1. SiH3SiH2 adsorbed on Ru/Si-terminated CsCl-type RuSi(110) precovered with 8.2 Si per nm², 0.97 nm² cell: rev-vdW-DF2 (remark: this method missed its lab check on clean surfaces; the surface itself rearranges; an adsorbed state may be short-lived) energy of formation from SiH$_{4}$(g) and H$_{2}$(g) -0.84 eV